Simulation summary

MoZnAl2 (I4/mmm) was studied in DFT-r2SCAN, where its V/N equals 14.6 Å^3/atom.

YNi3Cu2 (P6/mmm) (biaxial ε_∥ = +0.75%, (0001) plane) was studied in vdW-DF3-opt2, where its V/N equals 13.8 Å^3/atom.